Ru(0001)-(2×2) with 0.25 ML of O in hcp sites, O atom (bonded to C, and to Ru of the surface) of intact adsorbed acetone, θ = 0.99 nm⁻² by PBEsol ΔSCF on r2SCAN+rVV10 geometries → O 1s core-level binding energy relative to EF (calibrated against one experimental peak) 532.00 eV
dehydrated a-SiO2 (strained, exposed Si sites, 1.4 free OH nm⁻²), O atom (bonded to C and Si) of intact adsorbed Si(nPr)(OMe)3, θ = 0.69 nm⁻² by PBEsol ΔSCF on r2SCAN+rVV10 geometries (remark: its lab check passed, but had no case like this; one small patch, and a learned potential made the glass; the surface is metastable, as it has a lower form) → O 1s core-level binding energy (CLBE, from the surface's pre-adsorption vacuum level, aligned to one measured peak) 538.49 eV, ΔEB(O 1s) relative to the substrate line 0.32 eV
gas-phase dissociative ionization e⁻ + MoCpCl(CO)3 → MoCpCl(CO)2⁺ + CO + 2 e⁻ by PBE0-D3(BJ)//ωB97X-D3(BJ) (remark: not checked against measurements) → thermodynamic threshold energy at 0 K 8.49 eV
a free-standing (010) film of 6 cation layers cut from polar orthorhombic (Pca21) ZrO2, polar axis c, with 2 × (O added as a peroxide) on each face per 27 Å² cell by one-shot HSE06 on r2SCAN+rVV10 orbitals and geometries (remark: not checked against measurements; the k-mesh can miss a band edge) → ionisation potential averaged over the two faces 8.72 eV, electron affinity χ (two-surface average) 4.39 eV, calculated band gap (counting any surface states) 4.33 eV
gaseous WF5, name: tungsten pentafluoride by binary-encounter-Bethe (BEB) theory on Hartree-Fock orbitals with an ωB97M-V threshold (remark: not checked against measurements; Hartree-Fock's electronic state may differ from DFT's) → electron-impact total ionization cross section (TICS) at 10 eV 0.00993 Å², electron-impact total ionization cross section (TICS) at 12 eV 0.0907 Å², electron-impact total ionization cross section (TICS) at 15 eV 0.206 Å², electron-impact total ionization cross section (TICS) at 20 eV 0.600 Å², electron-impact total ionization cross section (TICS) at 30 eV 2.95 Å², electron-impact total ionization cross section (TICS) at 50 eV 5.77 Å²
(0001) surface of 4H-polytype SiC after F displaces 3.1 OH per nm² from an adlayer of one OH on each top Si, removal of one surface atom as SiF(g), A = 0.98 nm² per surface cell by HSE06//r2SCAN+rVV10 (remark: not checked against measurements; an upper bound; on the hexagonally stacked one of this polytype's two terraces; the starting surface has a lower form) → ΔE_rem (minimum over sites found, any ligands supplied by the surface) 9.53 eV
low-density amorphous structure of InGaZnO4 at 5.53 grams per cubic centimetre, O atom (bonded to 1 In, 1 Ga and 2 Zn at 1.91 to 2.15 Å), non-defective cell, melt-quench realization 5 by LAK on r2SCAN geometries (remark: such values missed their lab check; a learned potential made the glass) → ¹⁷O quadrupolar coupling constant C_Q 1.97 MHz
the gas-phase dissociation W(SiMe3)F5 → WF5 + SiMe3 by r2SCAN-D4//ωB97X-D3(BJ) (remark: not checked against measurements) → bond dissociation energy D_0 2.03 eV
amorphous InGaZnO_x (In/Ga/Zn molar ratio 5/1/3), O atom (neighbours Ga at 1.83 Å (which has 4 O), In at 2.03 Å (5 O), In at 2.15 Å (6 O)), non-defective cell, melt-quench realization 3 by r2SCAN meta-GGA (remark: not checked against measurements; a learned potential made the glass) → initial-state oxygen 1s core-electron binding energy minus its mean value in the film without defects -0.36 eV
gaseous AsO2(OH), name: hydroxodioxoarsenic by ωB97M-V//ωB97X-D3(BJ) (remark: not checked against measurements) → VIE 12.09 eV, ionization energy (adiabatic) 11.51 eV, E(neutral) − E(anion) with both at the neutral equilibrium geometry 0.83 eV, EA (adiabatic) 2.42 eV, anion VDE 3.55 eV
rutile TiO2 supercell (8 formula units) with 1 Al and 1 Ta substituting for Ti atoms, most stable candidate in the search, (101) layer of P1 symmetry locked in plane to the RuO2 lattice, rutile prototype axes by DFT-LDA (remark: the same calculation in PBEsol on the r2SCAN+rVV10 structure missed its lab check; for one orientation of the dopants) → ε∞ along a 6.76, electronic dielectric constant ε∞ along b 6.55, ε^∞_cc 7.56
SiH3SiH2 adsorbed on Mo(110) precovered with 2.7 N(CH3)2 per nm², 1.12 nm² cell by rev-vdW-DF2 (remark: the layer rearranges into a higher form than its reference, and a lower one may exist; an adsorbate has partly split; an adsorbed state may be short-lived) → nearest surface Mo distance from adsorbate Si 2.50 angstrom, nearest surface Mo distance from adsorbate H 1.83 angstrom, length of the longest Si-H bond within the adsorbed species 1.78 angstrom, intra-adsorbate Si–Si bond length 2.84 angstrom
gas-phase dissociative ionization e⁻ + Mo(EtCp)(CO)2(NO) → Mo(EtCp)(CO)2⁺ (rearranged) + NO + 2 e⁻ by B2GP-PLYP-D3(BJ)//ωB97X-D3(BJ) (remark: not checked against measurements; a ground state's spin is unsure) → thermodynamic threshold energy at 0 K 10.67 eV
free-standing (01-11) film of 6 cation layers cut from hexagonal (P-3m1) La2O3, Miller indices referred to a 3.9 × 3.9 × 6.1 Å cell, 2×1 surface cell, 5 HF adsorbed per 55 Å² cell on each surface by one-shot HSE06 on r2SCAN+rVV10 orbitals and geometries (remark: not checked against measurements; sensitive to the arrangement of H; the k-mesh can miss a band edge) → E_vac − E_CBM(bulk) averaged over both faces 1.23 eV
hexagonal titanium aluminium carbide 312 (space group P63/mmc), r2SCAN-optimized geometry by LAK → areal ballistic conductance for transport normal to the (0001) plane 0.168 ×10¹⁵ S/m², areal ballistic conductance for transport normal to the (10-10) plane 0.449 ×10¹⁵ S/m², areal ballistic conductance for transport normal to the (11-20) plane 0.435 ×10¹⁵ S/m², areal ballistic conductance for transport normal to the (10-11) plane 0.446 ×10¹⁵ S/m²
polar orthorhombic (Pca21) HfO2 with Al on 12.5% of the cation sites and Nb on 12.5% of the cation sites, zero external stress, single Hf24Al4Nb4O64 SQS cell, concerted ferroelectric switching by O migration across the cation layers via Pbcm by DFT-LDA (remark: the same calculation in r2SCAN+rVV10 missed its lab check; real films switch at far lower fields) → intrinsic switching field from the maximum slope of the energy path, forward 15.1 MV/cm, intrinsic coercive field for backward switching, from the steepest slope of the energy path 14.4 MV/cm
SiO2/Si0.75Ge0.25(001) strained to Si, Si atom (bonded to 1 Ge at 2.38 Å and 2 Si at 2.39 to 2.44 Å; 2.1 Å from the defect's centre; 3.7 Å into the Si0.75Ge0.25 from the interface) at a Si vacancy (charge 0; 4.8 Å into the Si0.75Ge0.25 from the interface) in a stack by r2SCAN ΔSCF on HSE06 geometries (remark: atoms' shifts narrowly missed their lab check; one small model of the interface; the alloy is an ordered stand-in; the frozen core made Si's shifts 12% too large in test molecules) → ΔBE(Si 2p) vs. the interior average of defect-free Si0.75Ge0.25 0.11 eV
β-Si3N4(0001) with 6.0 NH2 and 6.0 NH per nm², etch step (*N)2GeF2 + H2O(g) → (*N)GeF2(OH) + *NH (H2O breaking the Ge-N back bond; once the site has reacted with 1 HF; Ge in place of the reacting Si atom; the site also has a dative bond to *NH2), 1.50 nm² cell by transition-state theory on rev-vdW-DF2//r2SCAN+rVV10 (remark: r2SCAN+rVV10 missed its lab check on barriers; a higher saddle may lie on the way) → log base 10 of the number of barrier crossings per second per open site from the gas at 25 °C and 1 Torr -7.8, log base 10 of the number of barrier crossings per second per open site from the gas at 250 °C and 1 Torr -3.8, log base 10 of the number of barrier crossings per second per open site from the gas at 600 °C and 1 Torr -1.6, log base 10 of the per-second reaction rate constant of the adsorbed species at 25 °C -5.9, log base 10 of the per-second reaction rate constant of the adsorbed species at 250 °C 1.9, log base 10 of the per-second reaction rate constant of the adsorbed species at 600 °C 6.0
WOBr2(ads) on W(110) by detailed balance with unit sticking on r2SCAN+rVV10//rev-vdW-DF2 (remark: the same calculation in rev-vdW-DF2 missed its lab check on binding energies; some starts fell apart, so it may be short-lived) → log10 of the desorption rate constant in s⁻¹ at 200 °C -40.4, log10 of the desorption rate constant in s⁻¹ at 300 °C -30.1, log10 of the desorption rate constant in s⁻¹ at 400 °C -22.9
aluminium nitride, C_i, charge state +2 by HSE06 hybrid DFT (remark: from a small supercell, whose images affect the defect strongly; rough, as a distortion around the defect is nearly unstable) → C self-force constant along the softest principal axis 3.6 eV/Å², on-site force constant of C along the intermediate principal axis 4.6 eV/Å², C self-force constant along the stiffest principal axis 129 eV/Å²
amorphous HfO2 with 6.7 OH per nm², after adsorbing 0.8 HF per nm², removal of one surface atom as H2O(g), 1.20 nm² cell by r2SCAN+rVV10 (remark: not checked against measurements; a rebuilt layer, which a real surface needn't reach; an upper bound; one patch of a glass that a learned potential made) → ΔE_rem (minimum over sites found, any ligands supplied by the surface) 0.94 eV
gas-phase reaction Pt(PF3)2 → Pt(PF3) + PF3 by a collision-limit estimate on ωB97M-V//PBE0-D3(BJ) (remark: not checked against measurements) → upper limit of log10 k∞ (k∞ in s⁻¹) at 200 °C -1.4, upper limit of log10 k∞ (k∞ in s⁻¹) at 300 °C 1.9, upper limit of log10 k∞ (k∞ in s⁻¹) at 400 °C 4.3
O ingress at the Si-terminated (112) face of WSi2 (tetragonal), 1.2 O/nm², most stable surface site → most stable subsurface site within the top 2.15 Å by RPBE + harmonic transition-state theory on rescaled rev-vdW-DF2 geometries and vibrations (remark: not checked against measurements) → log₁₀ rate constant (s⁻¹) at 200 °C -18.5, log₁₀ rate constant (s⁻¹) at 300 °C -13.0, log₁₀ rate constant (s⁻¹) at 400 °C -9.1
gaseous Hacnac⁺, doublet, cation of: 4-methylamino-3-penten-2-one by ωB97X-D3(BJ) → net atomic charge of oxygen in the Hirshfeld scheme -0.18 e, min. Hirshfeld spin on one CH3 group 0.00, highest CH3 group spin population (Hirshfeld) 0.04, Hirshfeld spin population on each C atom that bears no H 0.01, Hirshfeld spin population on the NH group 0.24, Hirshfeld spin population on the CH group 0.56